Computed values

Task: estimate the DFT-HSE06 result for monoclinic KO$_{2}$Cl (C2/c).
Answer: formation energy -0.66 eV per atom

Q: What does DFT-HSE06 give for cubic Ba$_{2}$AuAs (Fm$\bar{3}$m)?
A: The calculated E$_{gap}$ is 0.94 eV.